r²SCAN run on amorphous InGaZnO4 of low density (5.24 g/cm³), O atom (bonded to 1 In, 1 Ga and 1 Zn; 3.88 Å from the defect) at an O vacancy holding one H (charge +1; as H on metal; the missing O was bonded to 1 In, 1 Ga and 1 Zn; nearest metals Zn at 1.8 Å, In at 2.0 Å, Ga at 2.8 Å, Zn at 3.0 Å and Zn at 3.3 Å) (remark: such values missed their lab check; a learned potential made the glass; the structure isn't a minimum in HSE06) finished: electric quadrupole coupling constant C_Q of the O-17 nucleus = 4.82 MHz, EFG asymmetry parameter η = 0.69
r2SCAN + T-matrix and Boltzmann transport run on rutile GeO2 (P42/mnm), Ga on Ge's site, charge -1, no free-carrier scattering, 1e20 defects/cm³, 300 K, relaxation-time approximation (remark: this method missed its lab check on dopants that give free carriers; the defect's scattering is probably a little low) finished: ν at 50% cumulative κ_L = 4.0 THz, MFP below which phonons contribute 50% of the lattice thermal conductivity = 73 nm